First-principles data

TiMnAl2 [P4/mmm], (110) surface, 7.8 Å film by PET-OMat-S (machine-learned potential) => γ_surf 1.65 J/m^2
Sc-Au-Ag-Ga compound ScAuAgGa [F-43m], (110) facet, 6.9 Å film by PET-OMAD-S (machine-learned potential) (remark: doubtful: the cells may differ in a second way, such as a distortion that only some of them made, so their differences needn't come from the stated change) => γ_surf 1.10 J/m^2